Computed values

* monoclinic ZrO2 (P21/c), F on O's site next to Sr on Zr's site, charge 0, spin 1/2, on the O site with 3 Zr at a mean 2.09 Å, about C1 symmetry, nucleus: Zr with 7 O at 2.05 to 2.25 Å, 3.12 Å from the atom with the most spin: PBEsol on HSE06 geometries (remark: this charge is never the stable one; the isotropic part lacks core polarization) axial hyperfine parameter b of ⁹¹Zr (defined by A∥ = a + 2b) 0.14 MHz
* HfZrO4 (Pc), Rh on Hf's site, polar orthorhombic phase, Hf and Zr in alternate (001) planes, charge +1, spin 1, about C1 symmetry, nucleus: Zr with 7 O at 2.06 to 2.28 Å, 3.64 Å from the atom with the most spin: HSE (remark: hardly checked against measurements for such a metal; the isotropic part lacks core polarization) axial hyperfine parameter b of ⁹¹Zr (defined by A∥ = a + 2b) -1.00 MHz
* zircon-type ZrSiO4, La at the Zr position next to N at the O position, charge 0, spin 1, about Cs symmetry, nucleus: Zr with 7 O at 2.05 to 2.30 Å and 1 N at 2.29 Å, 2.29 Å from the atom with the most spin: PBEsol on HSE06 geometries (remark: the ground state is unsure; the isotropic part lacks core polarization) axial hyperfine parameter b of ⁹¹Zr (defined by A∥ = a + 2b) 0.43 MHz